Computed values

Cd₂PdSr (Cmcm, orthorhombic), r2SCAN structure, axes a < c < b by HSE06 => ballistic-limit conductance per cross-sectional area, current crossing the (111) plane 0.526 ×10¹⁵ S/m²
B₂V₃ (P4/mbm, tetragonal) by LAK (remark: not checked against measurements) => ballistic-limit conductance per cross-sectional area, current crossing the (001) plane 0.681 ×10¹⁵ S/m², ballistic-limit conductance per cross-sectional area, current crossing the (100) plane 0.480 ×10¹⁵ S/m², ballistic-limit conductance per cross-sectional area, current crossing the (110) plane 0.469 ×10¹⁵ S/m², ballistic-limit conductance per cross-sectional area, current crossing the (101) plane 0.620 ×10¹⁵ S/m², ballistic-limit conductance per cross-sectional area, current crossing the (111) plane 0.581 ×10¹⁵ S/m², average Sharvin conductance per unit area over all plane orientations 0.529 ×10¹⁵ S/m²
B₂Ir₅Mg₂Si (P4/mbm, tetragonal), r2SCAN structure by LAK => ballistic-limit conductance per cross-sectional area, current crossing the (001) plane 0.374 ×10¹⁵ S/m², ballistic-limit conductance per cross-sectional area, current crossing the (100) plane 0.221 ×10¹⁵ S/m², ballistic-limit conductance per cross-sectional area, current crossing the (110) plane 0.213 ×10¹⁵ S/m², ballistic-limit conductance per cross-sectional area, current crossing the (101) plane 0.365 ×10¹⁵ S/m², ballistic-limit conductance per cross-sectional area, current crossing the (111) plane 0.357 ×10¹⁵ S/m²
CuSiZr (Pnma, orthorhombic), r2SCAN structure, axes b < a < c by r²SCAN => ballistic-limit conductance per cross-sectional area, current crossing the (111) plane 0.368 ×10¹⁵ S/m²